Computed values

clean Si₀.₅Ge₀.₅(100)-p(2×2) with buckled dimers, surface Ge atom (bonded to Si and 2 Ge, and to O of the adsorbate; 0.6 Å below the adsorbate-free surface's top heavy atom) beside intact adsorbed O3, 0.82 nm⁻² coverage / HSE06 ΔSCF on r2SCAN+rVV10 geometries (remark: one random arrangement of the alloy; a 3p hole stands in for the 3d one; at best metastable, as a reacted form is lower) / core-level Ge 3d5/2 binding energy (from the vacuum level of the adsorbate-free surface, calibrated to one measured line) 34.45 eV / core-level Ge 3d5/2 binding-energy shift (relative to the substrate's own line) 0.51 eV
bare Ge(100), with buckled dimers (p(2×2)), surface Ge atom (bonded to 3 Ge, and to Cl of the adsorbate; 0.5 Å below the adsorbate-free surface's top heavy atom) beside reacted PCl3 (split into Cl2P (on Ge) and Cl (on Ge)), coverage 0.78 per nm² / HSE06 ΔSCF on r2SCAN+rVV10 geometries (remark: its lab check passed, but had no case like this; a 3p hole stands in for the 3d one; other products may be lower) / core-level Ge 3d5/2 binding energy (from the vacuum level of the adsorbate-free surface, calibrated to one measured line) 34.33 eV / core-level Ge 3d5/2 binding-energy shift (relative to the substrate's own line) 0.51 eV